Calculations on SnPdTe2 in P21/m, No. 11 with PET-OMAD-S (machine-learned potential) yield an atomic volume of 27 Å³ per atom.